Calculated properties

At the r2SCAN+rVV10 shifted to the HSE06 gap level, LiIn5Cl6 (C2/m, No. 12) shows a refractive index extrapolated to infinite wavelength of 2.50, a high-frequency dielectric constant ε∞ of 6.26, an index of refraction at 589 nm of 3.19, a Δn(λ → ∞) of 0.447, a birefringence value (Δn) at λ = 589 nm of 1.409 and a photon energy hν at the 1 per micron onset of direct absorption of 1.98 eV. At the DFT-r2SCAN level, YScCo2Al (Imm2, No. 44) shows an average Bader volume of Y of 15.4 Å³, an average Bader volume of Sc of 12.1 Å³, an average Bader volume of Co of 22.1 Å³ and an average Bader volume of Al of 15.2 Å³. According to DFT-r2SCAN, Mg2Rh5GeP2 (P4/mbm, No. 127) has a Rh 4d projected DOS at the Fermi level (states/eV per Rh atom) of 0.38, a Ge 4s projected DOS at the Fermi level (states/eV per Ge atom) of 0.042, a Ge 4p projected DOS at the Fermi level (states/eV per Ge atom) of 0.27 and a P 3p projected DOS at the Fermi level (states/eV per P atom) of 0.22. According to r2SCAN+U, Sr2Co3O8 (P-1, No. 2) has a spin splitting between the valence band edges of 0.14 eV and an opposite-spin conduction band edge above the CBM of 0.09 eV.